Calculated properties

formula, space group, functional, result
Ba2 Cd1 Ir3, R-3m, r2SCAN, density 12.36 g/cm³; cohesive energy 4.53 eV/atom; states at Fermi level 0.77 per eV per atom
As1 Li3 Mn2 Sn1, P4/nmm, r2SCAN, largest atomic moment 4.10 μB; magnetisation 0.00 T; lead of parallel spins over the best other order -263 meV per magnetic atom
Cl1 Cu1 Te2, Pcca, r2SCAN+rVV10, density 5.54 g/cm³; energy above competing phases -47 meV/atom; cohesive energy 2.99 eV/atom
Bi1 Br1 Hg3 Se4, P63mc, HSE06, theoretical least direct gap 2.06 eV